Simulation summary

| Compound | System | Theory | Remark | Result |
|---|---|---|---|---|
| hydroxylated (001) face of monoclinic-phase HfO2 with bridge-bonded OH at an areal density of 7.6 nm⁻² | loss peak (mostly the O-H stretch of OH bonded to two Hf) in the infrared difference spectrum (after less before, reacting groups only, field normal to the surface, 20 cm-1 line width) of the step O-H* + MoO2Cl2 → O-MoO2Cl* + HCl, cell area 1.1 nm² | r²SCAN+rVV10 | not checked against measurements; the product may have lower forms | decrease in IR intensity per cell (single-line equivalent, matched by peak height) 26 km/mol |
| α-quartz SiO2(0001) with 9.7 geminal silanols per nm², after adding 2.8 HCl per nm² | one impact of a neutral 50 eV Ar atom, incident along the normal, on a line that passes 1.88 Å from Cl 2.1 Å above the top and 0.48 Å from H 0.6 Å above the top, slab at 0 K, depths below the host's highest atom, negative above it | r²SCAN molecular dynamics | the total energy wasn't well conserved; one trajectory, not a mean | projectile KE after 26.5 fs 36.44 eV; projectile KE after 29.8 fs 25.53 eV; projectile KE after 52.6 fs 3.24 eV; projectile KE after 130.4 fs 0.40 eV; projectile KE after 243.5 fs 1.30 eV; projectile KE after 314.6 fs 1.41 eV |